First-principles data

## MnK2RbF7 (P4/mbm, #127)
PBE+U results
ΔE_f: -2.91 eV atom⁻¹